HfSnTi2O8 (P2) by GGA-PBEsol => calculated E$_g$^dir 3.150 eV
Y$_4$Sb$_2$Se$_3$ (P-43m) by HSE => calculated E$_g$^dir 0.537 eV